Simulation summary

formula  symmetry  method  atomic volume [Å³/atom]
monoclinic Cs₃SnSb₃  No. 8  MACE-MPA-0 (machine-learned potential)  46